First-principles data

crystal; symmetry; case; theory; remark; highest phonon wavenumber at q = 0 (without LO–TO splitting) [cm-1]
ScPtCu2; P4/mmm; -; SevenNet-0 (machine-learned potential); "doubtful: it relaxed to a cell whose proportions differ from the given one's by over 8%; without LO-TO splitting"; 203
Mg2Zn5S7; R3m; -; PET-OMAD-S (machine-learned potential); without LO-TO splitting; 410
NaCdCl3; R-3; -; MACE-MPA-0 (machine-learned potential); without LO-TO splitting; 215
TiNi2In; P4/mmm; -; PET-OMat-S (machine-learned potential); without LO-TO splitting; 259
Co2Au2In3Sn; Pmm2; -; PET-OMat-S (machine-learned potential); without LO-TO splitting; 226
Ba5Zn6; P-6m2; -; HSE; without LO-TO splitting; 166
Pt4SSe6Te; P3m1; -; rVV10; without LO-TO splitting; 280
FePtAl2; P4/mmm; -; HSE12s; without LO-TO splitting; 473
CaNiGa6; P4/mmm; -; HSE; without LO-TO splitting; 265
ScTaFeGe2; C2/m; -; GGA-PBEsol; without LO-TO splitting; 362
Mg2Cd5Se2Te5; R3m; -; PET-OMat-S (machine-learned potential); without LO-TO splitting; 286
Hg3PI3; Pm; -; PET-OMAD-S (machine-learned potential); without LO-TO splitting; 337
Cs2BaCd2Se4; C2/m; -; PET-OMat-S (machine-learned potential); without LO-TO splitting; 185
NaLuTe2; R-3m; -; GGA-PBEsol; without LO-TO splitting; 159
CuPd4In; Cmmm; -; GGA-PBEsol; without LO-TO splitting; 216
HgZn3S4; P3m1; +2% (0001) biaxial strain; GGA-PBEsol; without LO-TO splitting; 330
Hf3Nb2N5; C2/m; -; PET-OMAD-S (machine-learned potential); without LO-TO splitting; 583
Mg3Y4Fe2; P2/m; -; MACE-MPA-0 (machine-learned potential); without LO-TO splitting; 247
Cs2US4; I4/mmm; -; GGA-PBEsol; without LO-TO splitting; 354
Ta4MoIr3; I4/mmm; -; GGA-PBEsol; without LO-TO splitting; 226
Hf2ZrNbO8; P-42m; -; MACE-MPA-0 (machine-learned potential); without LO-TO splitting; 682
MoCo2Ni; I-4m2; -; SevenNet-l3i5 (machine-learned potential); without LO-TO splitting; 272
CaSrZn2Sn2; P-3m1; -; PET-OMat-S (machine-learned potential); without LO-TO splitting; 184
Ru4Ni; Immm; -; PET-OMat-S (machine-learned potential); without LO-TO splitting; 245